hydrogen–vacancy complex (one H in V_O) in low-density amorphous InGaZnO$_{4}$ with ρ = 5.24 g/cm³, q = -1, H–Ga = 1.57 Å, nearest O at 2.70 Å from H
functional: DFT (r2SCAN)
remark: a learned potential made the glass; this method's wavenumbers just missed their lab check
highest harmonic wavenumber of H: 1860 cm^-1
H Bader charge: -0.45 e